{"formula": "AgRh(CO3)2", "sg": "P6_3/m, No. 176", "xc": "r2SCAN", "formation energy [eV/atom]": -1.10}
{"formula": "C15 ZrFe2", "sg": "Fd-3m", "lab value": "formation enthalpy -75 kJ/mol, or -0.26 eV/atom", "xc": "r2SCAN", "formation energy [eV/atom]": -0.20}
{"formula": "tetragonal tungsten disilicide", "sg": "I4/mmm, No. 139", "lab value": "formation enthalpy -22.168 kcal/mol, or -0.32043 eV/atom (298 K)", "xc": "r²SCAN+rVV10", "formation energy [eV/atom]": -0.33}
{"formula": "KHoS2", "sg": "R-3m", "xc": "r²SCAN+rVV10", "formation energy [eV/atom]": -2.21}